Calculated properties

formula & system & theory & remark & result \\
\hline
gas-phase ligand exchange SiH2Cl2 + Al(N(CH3)2)3 → SiHCl2N(CH3)2 + AlH(N(CH3)2)2 & - & transition-state theory with Eckart tunneling on r²SCAN-D4//ωB97X-D3(BJ) & not checked against measurements; a lower saddle may exist; overstated, as the saddle lies below the reactants & log10 of the high-pressure-limit rate constant (cm³ molecule⁻¹ s⁻¹) at 100 °C -15.2; log10 of the high-pressure-limit rate constant (cm³ molecule⁻¹ s⁻¹) at 200 °C -15.4; log10 of the high-pressure-limit rate constant (cm³ molecule⁻¹ s⁻¹) at 300 °C -15.5; log10 of the high-pressure-limit rate constant (cm³ molecule⁻¹ s⁻¹) at 400 °C -15.5 \\
(0001)-oriented α-Al2O3 with a hydroxylated surface (15.3 bridging OH sites/nm²) & ordered monolayer of the aminosilane C14H16F17NSi (O-H* + R-SiMe2(NMe2) → O-SiMe2R* + HNMe2, R = 1H,1H,2H,2H-perfluorodecyl) & optB88-vdW on rev-vdW-DF2 geometries & not checked against measurements; a small difference, which magnifies errors & differential reaction energy per molecule from 2.04 to 2.56 molecules/nm² (negative = favorable) -1.4 eV; differential reaction energy per molecule from 2.56 to 3.41 molecules/nm² (negative = favorable) 5.9 eV \\
In2O3 in the amorphous state & O atom (bonded to 3 In; 3.94 Å from the defect) at interstitial H (charge -1; as H on metal; nearest metals In at 1.9 Å, In at 2.0 Å, In at 2.9 Å, In at 3.1 Å and In at 3.1 Å) & DFT-r2SCAN & not checked against measurements; a learned potential made the glass; usually not the lowest form at this charge; without the cell's charged background, about 0.2 eV higher per unit of positive charge; with the core hole its sign may differ & initial-state chemical shift of the O 1s binding energy from its mean in the defect-free film 0.18 eV; change in the atom's initial-state O 1s binding energy on introducing the defect 0.04 eV \\
amorphous In-Ga-Zn-O (In:Ga:Zn = 1:1:4) & O atom (bonded to 1 In and 2 Ga; 2.36 Å from the defect) at interstitial H (charge -1; as a hydroxyl; nearest metals Zn at 2.4 Å, Zn at 2.4 Å, Ga at 3.1 Å, In at 3.4 Å and Ga at 3.4 Å) & HSE06 on r²SCAN geometries & such values missed their lab check; a learned potential made the glass; metals trap two of the electrons, and in HSE06 such forms are almost never as stable as charge +1 & ¹⁷O quadrupolar coupling constant C_Q 4.56 MHz \\